Within r2SCAN+rVV10 with HSE06 band edges, Al_Sc in ScI3 (space group R-3) is found to have an emission bandwidth at room temperature for hole capture by a center of charge -1 of 0.24 eV.
Within HSE06, a (110) slab of Al2Ba2S5 (space group C2/c) (terminated by S over Ba, from the bulk band edges) is found to have an E_vac − E_CBM of 1.7 eV.
Neutral V_Au in AuLaSb (space group P6_3/mmc) (Au-rich) was studied in r2SCAN+rVV10, where its formation energy before geometry optimization equals 1.05 eV.
Al on Cu's site in AgCuAl2Te4 (space group I-4) was studied in r2SCAN+rVV10 with HSE06 band edges, where its (0/2+) transition level above the valence band equals 1.16 eV, its (0/2+) transition level below the conduction band equals 0.96 eV, its (2−/0) transition level above the valence band equals 2.07 eV and its (2−/0) transition level below the conduction band equals 0.05 eV.
C_Sb in Al4CdSb4S (space group R3m) (site 3a at 0 0 0.74) was studied in r2SCAN+rVV10 with HSE06 band edges, where its (1−/0) acceptor level above the valence band equals 0.05 eV and its (1−/0) acceptor level below the conduction band equals 1.29 eV.
Within r2SCAN with HSE06 band edges, V_Hg in HgP2 (space group Pna2_1) (in the growth that favours it most) (remark: further charges may be stable) is found to have a formation energy at the VBM for charge state +2 of 2.85 eV, a formation energy at the VBM for charge state 0 of 2.50 eV, a formation energy at the VBM for charge state -1 of 2.62 eV and a formation energy at the VBM for charge state -2 of 2.85 eV.
A chemically disordered alloy of CoSn1.5Ta0.5 (space group I4/mcm) was studied in r²SCAN, where its E_form equals 0.1 eV atom⁻¹.
Within r2SCAN with HSE06 band edges, V_O in TiHf7O16 (space group P1) (site 1a at 0.36 0.12 0.3) (remark: further charges may be stable) is found to have a zero-phonon energy for hole capture at a centre of charge +1 of 3.51 eV, a reorganisation energy λ for hole capture by a centre of charge +1 of 1.14 eV, a mean phonon energy ħω for hole capture at q = +1 of 55 meV, a Huang–Rhys factor (lower bound) for hole capture in the +1 charge state of 20.6, a crossing-point barrier for nonradiative multiphonon hole capture by the center in charge state +1 of 1.23 eV and a PL band maximum ħω_max for radiative capture of a VBM hole in charge state +1 of 2.37 eV.